Calculated properties

- amorphous Si$_{3}$N$_{4}$ with surface densities of 4.3 NH$_{2}$ and 4.3 NH per nm², reaction Mo(CO)6 → MoC6O6(NH2)* (in which the surface's Si-N bond parts, with what it took from the surface in brackets), A = 1.16 nm² per cell: rev-vdW-DF2//r2SCAN+rVV10 (remark: r2SCAN+rVV10 missed its lab check on barriers; its edge-sharing tetrahedra may be unusually reactive; one patch of a glass that a learned potential made; the slab has a lower form) activation energy E$_{a}$ referenced to the adsorbed state 1.45 eV, ΔE$_{TS}$ (vs. separated reactants) 1.04 eV
- clean Ge(001)-2×1 with −1.5% in-plane biaxial strain, reaction Ge2H6(g) → GeH3* + GeH3* (dissociative adsorption; the two halves go to facing atoms of two dimer rows) at whichever two nearby dimer atoms give the lowest path (bare Ge and bare Ge), A = 2.48 nm² per surface cell: RPBE//r2SCAN+rVV10 (remark: r2SCAN+rVV10 missed its lab check on barriers; a lower path may exist) E$_{a}$ (relative to the adsorbed state) 0.86 eV, relative energy of the transition state (zero = separated reactants) 1.00 eV, reverse activation barrier E$_{a}$(rev) 1.56 eV, maximum uphill energy along the reaction pathway, from any state to any later one 1.00 eV
- adatom-reconstructed clean Si(111)-2×2, reaction Si2H6(g) → Si2H5* + H* (dissociative adsorption; Si2H5 goes to the Si rest atom and H to the Si adatom) at an adatom and the nearest rest atom (bare Si and bare Si), A = 1.54 nm² per surface cell: HSE06-D3(BJ)//r2SCAN+rVV10 (remark: r2SCAN+rVV10 missed its lab check on barriers; a lower path may exist) E$_{a}$ (relative to the adsorbed state) 0.64 eV, relative energy of the transition state (zero = separated reactants) 0.07 eV, reverse activation barrier E$_{a}$(rev) 2.46 eV, maximum uphill energy along the reaction pathway, from any state to any later one 0.64 eV
- amorphous Al$_{2}$O$_{3}$ film surface with an areal OH density of 7.2/nm², reaction O-H* + SiH3Cl → O-SiH2Cl* + H2, A = 1.11 nm² per cell: optB88-vdW//r2SCAN+rVV10 (remark: r2SCAN+rVV10 missed its lab check on barriers; a higher saddle may lie on the way; includes a surface proton's move; one patch of a glass that a learned potential made; other bonds change too; the slab has a lower form) activation energy E$_{a}$ referenced to the adsorbed state 1.05 eV
- clean TiN (100) facet, reaction Ru(C6H6)(chd) → Ru(chd)* + C6H6* (and then C6H6 leaves to the gas; Ru(C6H6)(chd) = (benzene)(1,3-cyclohexadiene)ruthenium), A = 1.16 nm² per cell: optB88-vdW//r2SCAN+rVV10 (remark: r2SCAN+rVV10 missed its lab check on barriers; a higher saddle may lie on the way; the adsorbed molecule has a nearly broken bond) activation energy E$_{a}$ referenced to the adsorbed state 0.17 eV
- clean ruthenium (0001) surface, reaction MoO2Cl2 → MoOCl2* + O* at a full inhibitor layer of acetic acid (bound by AcOH → C2H3O2* + ½ H2; 7.6 per nm²), A = 1.57 nm² per cell: rev-vdW-DF2//r2SCAN+rVV10 (remark: not checked against measurements; the adsorbed precursor is ionized, so this holds only at about one per cell; the inhibitors move aside, over an unknown barrier) activation energy E$_{a}$ referenced to the adsorbed state 2.78 eV
- α-quartz SiO2(0001) with 9.7 geminal silanols per nm², etch step (*O)2SiF2 + COF2(g) → (*O)SiF3 + *OCOF (COF2 breaking the Si-O back bond), 1.44 nm² cell: RPBE//r2SCAN+rVV10 (remark: r2SCAN+rVV10 missed its lab check on barriers) forward barrier from the adsorbed state 3.45 eV, transition state energy E$_{TS}$ referenced to the free reactants 3.49 eV, backward barrier 1.71 eV, largest energy rise from any state to a later one on the reaction profile (overall barrier) 3.49 eV
- clean AlN (11$\bar{2}$0) facet, reaction Mg (adatom) + Al (top layer) → Mg (top layer) + Al (adatom) (an adatom's exchange into the top layer), A = 1.07 nm² per surface cell: ωB97M-V//r2SCAN+rVV10 (remark: not checked against measurements) activation energy barrier (E$_{a}$) 1.74 eV, reverse activation barrier E$_{a}$(rev) 1.20 eV